{"formula": "CaAl2Te4", "case": "(100) thin film, around 12 Å in thickness, indices relative to the ordered structure's axes, outermost Te exchanged for S", "xc": "r²SCAN", "electron affinity χ [eV]": 3.56}
{"formula": "Te2Se", "sg": "P6_3mc, No. 186", "case": "2D sheet, thickness 1 layer", "xc": "DFT-LDA", "remark": "doubtful", "electron affinity χ [eV]": 5.26}
{"formula": "2H-SnS2", "case": "2D sheet, 3L", "xc": "rev-vdW-DF2", "electron affinity χ [eV]": 5.47, "experiment": "SnS2 (P-3m1): electron affinity 4.24 eV"}
{"formula": "CdZn2O3(100) slab", "sg": "I-4m2, No. 119", "case": "6.6 Å slab", "xc": "WC", "electron affinity χ [eV]": 4.42}
{"formula": "NaAgCdSe2(11-20) slab", "sg": "P3m1, No. 156", "case": "6.5 Å slab", "xc": "rMS-RPBEl", "electron affinity χ [eV]": 3.24}
{"formula": "Cd4SSe2Te(100) slab", "sg": "I-42m, No. 121", "case": "9.2 Å slab", "xc": "HSE", "remark": "doubtful: the cell's symmetry or starting geometry may have kept it from a lower structure", "electron affinity χ [eV]": 3.89}
{"formula": "Na2LiCoH6(11-20) slab", "sg": "P-3m1, No. 164", "case": "7.5 Å slab", "xc": "HSE", "electron affinity χ [eV]": 2.34}
{"formula": "half-Heusler ZrNiGe(110) slab", "sg": "F-43m, No. 216", "case": "8.2 Å slab", "xc": "HSE", "electron affinity χ [eV]": 3.50}
{"formula": "Sc2Te3(010) slab", "sg": "C2/c, No. 15", "case": "18.3 Å slab", "xc": "HSE", "electron affinity χ [eV]": 4.30}
{"formula": "SnPt2Se6", "case": "Pb-on-Sn substitution in a sheet, 1 out of 4", "xc": "r2SCAN-L", "electron affinity χ [eV]": 4.56}
{"formula": "CuHgSI(100) slab", "sg": "Pna2_1, No. 33", "case": "10.6 Å slab", "xc": "GGA-PBEsol", "electron affinity χ [eV]": 4.13}
{"formula": "InGaSe2", "sg": "C2/m, No. 12", "case": "2D sheet, 2L", "xc": "HSE12", "electron affinity χ [eV]": 3.89}
{"formula": "CaAg2S2(11-20) slab", "sg": "P-3m1, No. 164", "case": "6.2 Å slab", "xc": "r2SCAN+SOC", "electron affinity χ [eV]": 3.51}
{"formula": "Ag2SnTiS4", "sg": "Pmn21", "case": "(110) surface, 10.5 Å film", "xc": "HISS", "electron affinity χ [eV]": 3.76}
{"formula": "MgS2", "sg": "R-3m", "case": "(11-20) surface, 7.9 Å film", "xc": "r2SCAN+D4", "electron affinity χ [eV]": 3.84}
{"formula": "Ge2SeTe", "case": "2D sheet", "xc": "DFT-LDA", "remark": "doubtful", "electron affinity χ [eV]": 3.84}
{"formula": "MgCd2Zn3S6(10-10) slab", "sg": "P31m, No. 157", "case": "17.6 Å slab", "xc": "r²SCAN", "electron affinity χ [eV]": 3.73}
{"formula": "InSnSe3", "sg": "P-1", "case": "(001) surface, 7.2 Å film", "xc": "optPBE-vdW", "electron affinity χ [eV]": 3.79}
{"formula": "CsHgBrI2(010) slab", "sg": "P2_1/m, No. 11", "case": "13.4 Å slab", "xc": "r²SCAN", "electron affinity χ [eV]": 3.66}
{"formula": "Cu2SiTe3(010) slab", "sg": "Fdd2, No. 43", "case": "18.7 Å slab", "xc": "HSE", "electron affinity χ [eV]": 4.93}
{"formula": "stannite Cu2CdGeS4(100) slab", "case": "10.9 Å slab", "xc": "SG4", "electron affinity χ [eV]": 4.88}
{"formula": "ZnS2C2O6F6", "sg": "R-3, No. 148", "case": "2D sheet, thickness 1 layer", "xc": "DFT-LDA", "electron affinity χ [eV]": 1.92}
{"formula": "Ba2ThS6(100) slab", "sg": "P4_2/nmc, No. 137", "case": "10.9 Å slab", "xc": "HSE", "electron affinity χ [eV]": 2.72}
{"formula": "Ge2SSe", "sg": "Pmc2_1, No. 26", "case": "2D sheet, thickness 1 layer", "xc": "rev-vdW-DF2", "electron affinity χ [eV]": 3.49}
{"formula": "Y2CrMnO6(010) slab", "sg": "P2_1/c, No. 14", "case": "11.3 Å slab", "xc": "GGA-PBEsol", "remark": "not the ground state", "electron affinity χ [eV]": 3.83}
{"formula": "CsZnBr3(001) slab", "sg": "C2/m, No. 12", "case": "17.4 Å slab", "xc": "GAM", "electron affinity χ [eV]": 2.45}
{"formula": "Sr2NF", "case": "(001) thin film, thickness ≈ 13 Å, Br substituted for the outermost F", "xc": "HISS+SOC", "electron affinity χ [eV]": 2.06}
{"formula": "orthorhombic-I HfO2(010) slab", "case": "10.0 Å slab", "xc": "GGA-PBEsol", "electron affinity χ [eV]": 3.32, "experiment": "HfO2 (phase not stated): electron affinity 2.7 eV"}
{"formula": "SrPbSe2(110) slab", "sg": "P4/mmm, No. 123", "case": "18.4 Å slab", "xc": "DFT-LDA", "electron affinity χ [eV]": 3.43}
{"formula": "Hf2SnSe6", "sg": "C2/m, No. 12", "case": "2D sheet, 2L", "xc": "rVV10", "electron affinity χ [eV]": 5.66}
{"formula": "NbS2F2", "sg": "P-1, No. 2", "case": "2D sheet, thickness 1 layer", "xc": "HSE06+D3", "electron affinity χ [eV]": 3.30}
{"formula": "SrCaCu2P2(11-20) slab", "sg": "P-3m1, No. 164", "case": "4.0 Å slab", "xc": "N12", "electron affinity χ [eV]": 2.21}